gaseous TeCl(OtBu)⁻ (doublet, anion of: (tert-butoxo)chlorotellurium) was studied in ωB97X-D3(BJ), where its Hirshfeld charge of the tellurium atom equals 0.00 e, its Hirshfeld charge of the chlorine atom equals -0.57 e, its Hirshfeld charge on the tert-butoxide ligand equals -0.42 e, its unpaired spin population on tellurium from Hirshfeld analysis equals 0.82, its unpaired spin population on chlorine from Hirshfeld analysis equals 0.05 and its Hirshfeld spin population of the tert-butoxy group equals 0.13.
Within ωB97X-D3(BJ), gaseous TePh2⁺ (doublet, cation of: diphenyltellurium) is found to have a Hirshfeld charge of the tellurium atom of 0.57 e, a Hirshfeld charge on each phenyl ligand of 0.21 e, an unpaired spin population on tellurium from Hirshfeld analysis of 0.69 and a Hirshfeld spin population on each phenyl ligand of 0.15.